Simulation summary

[hybrid DFT (HSE06)] ThTeF₂ (Pmmn): calculated Eg^dir = 2.157 eV, median of the optical transition energies = 5.652 eV
[DFT (PBEsol)] Ca2MnSbO6 (C2/m), +3.6% shear strain between [001] and [010] (remark: not the ground state; doubtful: the gap is so narrow that the bands may be inverted): harmonic mean of the directional hole effective masses = 1.622 m_0
[PET-OMat-S (machine-learned potential)] InGa₂BAs₄ (R3m): ΔHf = -0.03 eV per atom
[DFT-LDA] CoPt (R3̄m), at 10 GPa: calculated E_gap = 0.00 eV [experiment: CoPt (phase not stated) at ambient pressure: band gap 0 eV (metallic, no gap)]
[DFT (PBEsol)] NiPdAu₂In (P3m1): electronic DOS in a window of about ±0.4 eV centered on the Fermi energy = 0.710 states/eV per atom
[DFT (r2SCAN)] AlB2 (P6/mmm), -2% uniaxial strain along [1-100]: mean atomic volume = 8.3 Å³ per atom
[hybrid DFT (HSE06)] Sn₂Te₂Se (Cmc2₁), [100] axis strained uniaxially by -2.25%: electronic DOS in a window of about ±0.2 eV centered on the Fermi energy = 0.345 states/eV per atom
[MACE-MPA-0 (machine-learned potential)] Mg5Pt6Al (Immm): minimum optical phonon frequency ω_min at the Γ point (imaginary modes negative) = 72.42 cm⁻¹
[HISS] VGe2 (I4/mmm): electronic DOS in a window of about ±0.2 eV centered on the Fermi energy = 0.298 states/eV per atom, mean magnitude of the group velocity on the Fermi surface = 7.142 10⁵ m/s
[r2SCAN+SOC] U2Cu4As5 (I4/mmm): net magnetic moment μ = 0.34 Bohr magnetons per atom
[DFT (PBEsol)] Co4N (Pm-3m), at 12 GPa: mean atomic volume = 9.5 Å³ per atom
[DFT (PBEsol)] ReMo₃O₁₂ (Im3̄m): density = 5.106 g/cm^3, mean distance to the closest neighbouring atom = 1.883 angstrom, length of lattice vector a = 7.567 angstrom, mean distance d_avg of the 6 nearest atoms from the Mo site = 1.898 angstrom
[DFT (r2SCAN)] K₄Au₂PBi (Amm2), under uniaxial strain of +2% in the [100] direction, other dimensions fixed (remark: doubtful): harmonic mean of the directional hole effective masses = 1.142 m_0
[DFT (r2SCAN)] In₄GaAsSb₄ (Imm2), +1.6% (001) biaxial strain: mean atomic volume = 33.1 Å³ per atom
[DFT (r2SCAN)] Hf₅W₂ (R3̄m): density = 14.86 g/cm^3, mean distance to the closest neighbouring atom = 2.848 angstrom, length of lattice vector a = 4.849 angstrom, lattice constant c = 20.74 angstrom, mean distance d_avg of the 8 nearest atoms from the Hf site = 2.990 angstrom
[DFT-LDA] Ba2SO (Cc) (remark: doubtful: it includes the strain energy of another functional's geometry): ΔE vs. Pnnm order = 3.868 meV/atom
[DFT-LDA] Rb₃TaSeTe₃ (R3m): harmonic mean of the directional hole effective masses = 0.764 m_0
[DFT (r2SCAN)] MgCrF5 (C2/c) (remark: doubtful): electron effective mass = 2.29 m_0
[rSCAN] graphite (carbon) (P6₃/mmc), [112̄0]–[0001] shear strain: +4.5%: calculated E_gap = 0.00 eV [experiment: unstrained C (graphite, P63/mmc): band gap 0.0 eV (0 K)]
[PET-OMat-S (machine-learned potential)] Ca₂RhZnO₆ (C2/m): mean atomic volume = 11.9 Å³ per atom
[DFT (PBEsol)] Ag₂Cr₂SnS₆ (C2): ΔHf = -0.45 eV per atom
[vdW-DF-cx] RhPt₃ (Pm3̄m), -1.2% (001) biaxial strain: electronic DOS in a window of about ±0.2 eV centered on the Fermi energy = 1.765 states/eV per atom, mean magnitude of the group velocity on the Fermi surface = 3.518 10⁵ m/s, E(ε) − E(0) = 4.516 meV/atom, mean in-plane stress (negative in compression) = -4.234 GPa
[SevenNet-l3i5 (machine-learned potential)] NpIr₂Ge₂ (I4/mmm): Voigt–Reuss–Hill shear modulus = 30.49 GPa, aggregate Young's modulus Y (VRH) = 84.90 GPa, elastic stiffness coefficient c11 = 181.4 GPa, elastic stiffness coefficient c12 = 124.1 GPa, elastic stiffness coefficient c13 = 89.59 GPa, elastic stiffness coefficient c33 = 213.6 GPa
[DFT (PBEsol)] Co2Cu5Al (R-3m): net magnetic moment μ = 0.38 Bohr magnetons per atom